Calculated properties

With GGA-PBEsol, we obtain for the neutral zirconium vacancy (V(Zr)) in zirconium tantalum silicide ZrTaSi (space group P4/nmm, No. 129) (24-atom cell, chemical potentials of the pure elements) a defect formation enthalpy ΔHf of 4.99 eV.
Calculations on the neutral selenium vacancy (V(Se)) (site 2 of 5) in niobium selenide Nb2Se9 (space group C2/c, No. 15) (supercell size: 44 atoms, chemical potential limit: Se-rich) with r2SCAN+D3(BJ) yield a defect formation enthalpy ΔHf of 1.02 eV.
Calculations on the neutral germanium vacancy (V(Ge)) (site 2 of 3) in ordered Sn0.5Ge0.5Te (space group C2, No. 5) (36-atom cell, chemical potentials of the pure elements) with SevenNet-0 (machine-learned potential) yield a defect formation enthalpy ΔHf of 0.09 eV.
With SOGGA, we obtain for the neutral palladium vacancy (V(Pd)) in barium palladium gallium arsenide Ba2Pd6GaAs (space group R-3m, No. 166) (30-atom cell, chemical potentials of the pure elements) (remark: doubtful: it includes the strain energy of another functional's geometry) a defect formation enthalpy ΔHf of 1.10 eV.
With r2SCAN+rVV10, we obtain for the neutral sulfur vacancy (V(S)) (2-fold site) in As3In5S3 (space group Pm, No. 6) (33-atom cell, chemical potentials of the pure elements) a defect formation enthalpy ΔHf of 1.38 eV.
With r2SCAN+rVV10, we obtain for a neutral Te vacancy (next to 4 Sc) in SrSc2Te4 (space group P21/m) (28-atom cell, from the pure elements) (remark: doubtful: it includes the strain energy of another functional's geometry) a defect formation enthalpy ΔHf of 3.83 eV.
With vdW-DF-cx, we obtain for the neutral lead vacancy (V(Pb)) (site 1 of 4) in Pb6SeTe5 (space group Pmmm, No. 47) (24-atom cell, chemical potentials of the pure elements) (remark: doubtful: it includes the strain energy of another functional's geometry) a defect formation enthalpy ΔHf of 2.37 eV.
Calculations on the neutral zinc vacancy (V(Zn)) in intermetallic NiCuZnAl (space group P4mm, No. 99) (32-atom cell, chemical potentials of the pure elements) with HSE06 hybrid DFT (remark: doubtful: it includes the strain energy of another functional's geometry) yield a defect formation enthalpy ΔHf of 1.55 eV.
With BEEF-vdW, we obtain for a neutral tin antisite on the gold site (Sn(Au)) in intermetallic NiAuSn4 (space group P4/mmm, No. 123) (24-atom cell, chemical potentials of the pure elements) (remark: doubtful: it includes the strain energy of another functional's geometry) a defect formation enthalpy ΔHf of 1.47 eV.
Calculations on a neutral Zn vacancy in ZnTa2N4 (space group Fd-3m) (28-atom cell, from the pure elements) with HSE06 hybrid DFT (remark: doubtful: it includes the strain energy of another functional's geometry) yield a defect formation enthalpy ΔHf of 5.85 eV.
Calculations on the neutral silver vacancy (V(Ag)) (site 5 of 5) in intermetallic Ag5CuAl4 (space group Pm, No. 6) (40-atom cell, chemical potentials of the pure elements) with HSE06 hybrid DFT (remark: doubtful: it includes the strain energy of another functional's geometry) yield a defect formation enthalpy ΔHf of 0.84 eV.
Calculations on a neutral copper antisite on the nickel site (Cu(Ni)) in intermetallic NiAu4Cu3 (space group Pmmm, No. 47) (32-atom cell, chemical potentials of the pure elements) with r2SCAN meta-GGA yield a defect formation enthalpy ΔHf of -0.39 eV.
With HSE06 hybrid DFT, we obtain for a neutral ruthenium antisite on the silicon site (Ru(Si)) (next to 6 Ru and 3 Zr) in zirconium ruthenium silicide ZrRuSi (space group Cc, No. 9) (36-atom cell, chemical potentials of the pure elements) (remark: doubtful: it includes the strain energy of another functional's geometry) a defect formation enthalpy ΔHf of 2.42 eV.
With HSE06 hybrid DFT, we obtain for the neutral aluminum vacancy (V(Al)) in AlB2InN4 (space group Pmm2, No. 25) (32-atom cell, chemical potentials of the pure elements) (remark: doubtful: it includes the strain energy of another functional's geometry) a defect formation enthalpy ΔHf of 5.98 eV.
Calculations on a neutral Se vacancy (next to 3 Cr and 1 Ni) in InCr4NiSe8 (space group F-43m) (28-atom cell, from the pure elements) with GGA-PBEsol (remark: doubtful) yield a defect formation enthalpy ΔHf of 2.91 eV.
Calculations on a neutral tin antisite on the germanium site (Sn(Ge)) (site 1 of 3) in Ge5Si6Sn (space group P-4m2, No. 115) (24-atom cell, chemical potentials of the pure elements) with GGA-PBEsol yield a defect formation enthalpy ΔHf of 0.42 eV.
Calculations on the neutral tin vacancy (V(Sn)) in Cd2S2SeSn (space group P3m1, No. 156) (24-atom cell, chemical potentials of the pure elements) with rev-vdW-DF2 (remark: doubtful) yield a defect formation enthalpy ΔHf of 1.46 eV.
Calculations on a neutral Ru interstitial in RuAgSn4 (space group Fmmm) (24-atom cell, from the pure elements) with GGA-PBEsol yield a defect formation enthalpy ΔHf of 0.69 eV.
Calculations on the neutral yttrium vacancy (V(Y)) in yttrium rhodium arsenide YRh2As2 (space group P4/nmm, No. 129) (30-atom cell, chemical potentials of the pure elements) with GGA-PBEsol yield a defect formation enthalpy ΔHf of 4.10 eV.
With r2SCAN+SOC, we obtain for a neutral vanadium antisite on the niobium site in niobium vanadium carbide NbVC (space group C2/m, No. 12) (36-atom cell, chemical potentials of the pure elements) (remark: doubtful: it includes the strain energy of another functional's geometry) a defect formation enthalpy ΔHf of 0.01 eV.
Calculations on a neutral Co vacancy in CoI3 (space group C2/m) (32-atom cell, I-rich) with r2SCAN+rVV10 (remark: doubtful: the reference from which the result counts may be unsound) yield a defect formation enthalpy ΔHf of 0.44 eV.
Calculations on a neutral zinc antisite on the magnesium site (Zn(Mg)) (site 2 of 2) in magnesium cadmium zinc telluride Mg3Cd2ZnTe6 (space group P-4m2, No. 115) (48-atom cell, chemical potentials of the pure elements) with PBEsol+D3 (remark: doubtful: it includes the strain energy of another functional's geometry) yield a defect formation enthalpy ΔHf of 1.34 eV.
With GGA-PBEsol, we obtain for a neutral nickel antisite on the chromium site (Ni(Cr)) in intermetallic CrNi3 (space group P6_3/mmc, No. 194) (supercell size: 24 atoms, chemical potential limit: Ni-rich) a defect formation enthalpy ΔHf of 0.00 eV.
With PET-MAD-S 1.6 (machine-learned potential), we obtain for a neutral indium antisite on the platinum site (In(Pt)) (site 2 of 4) in intermetallic Ti2Pt9In (space group P4/mmm, No. 123) (24-atom cell, chemical potentials of the pure elements) a defect formation enthalpy ΔHf of 0.93 eV.
Calculations on the neutral zirconium self-interstitial (Zr(i)) in intermetallic ScZrPd4Ga2 (space group P-6m2, No. 187) (32-atom cell, chemical potentials of the pure elements) with GGA-PBEsol yield a defect formation enthalpy ΔHf of 0.24 eV.
With GGA-PBEsol, we obtain for the neutral tellurium vacancy (V(Te)) (site 2 of 2) in a sheet of In8S3Se3Te2 (32-atom cell, chemical potentials of the pure elements) a defect formation enthalpy ΔHf of 1.35 eV.
Calculations on the neutral molybdenum vacancy (V(Mo)) in ordered Mo0.5W0.5O3 (space group P4mm, No. 99) (32-atom cell, chemical potentials of the pure elements) with r2SCAN meta-GGA (remark: doubtful: the cell's symmetry or starting geometry may have kept it from a lower structure) yield a defect formation enthalpy ΔHf of 17.08 eV.
Calculations on a neutral Na vacancy in Na2H4AlO4Cl (space group P4/nmm) (48-atom cell, from the pure elements) with TM (remark: doubtful: it includes the strain energy of another functional's geometry) yield a defect formation enthalpy ΔHf of 5.44 eV.
Calculations on the neutral nitrogen vacancy (V(N)) (next to 3 Nb and 3 Ti) in C2N2Nb3Ti (space group R3m, No. 160) (32-atom cell, chemical potentials of the pure elements) with GGA-PBEsol yield a defect formation enthalpy ΔHf of 1.99 eV.
With GGA-PBEsol, we obtain for the neutral sulfur vacancy (V(S)) (next to 3 Sn) in S4Se4Sn3W (space group R3m, No. 160) (48-atom cell, chemical potentials of the pure elements) a defect formation enthalpy ΔHf of -0.12 eV.
With SevenNet-0 (machine-learned potential), we obtain for the neutral tungsten vacancy (V(W)) in intermetallic WMnFe4 (space group F-43m, No. 216) (24-atom cell, chemical potentials of the pure elements) a defect formation enthalpy ΔHf of 2.92 eV.
Calculations on the neutral cadmium vacancy (V(Cd)) in CdCl2O2PbSr (space group Cm, No. 8) (28-atom cell, chemical potentials of the pure elements) with r2SCAN meta-GGA yield a defect formation enthalpy ΔHf of 4.74 eV.